Computed values

LDA gives ReBe₄N₅ in Cc (compare: mixture) a theoretical band gap in LDA of 1.01 eV.
r2SCAN, of the electrons alone, at long wavelengths gives In₂CdSe₄ in I4̄2m a refractive index of 2.609 and a birefringence of 0.039.
r2SCAN+rVV10 gives MnMgBiRbO₆ in P312 a density of 4.84 g/cm³, an energy above competing phases of 86 meV/atom and a cohesive energy of 4.43 eV/atom.
PBE0 predicts that TaKF₆ in Fm3̄m has a volume of 24 Å³/atom.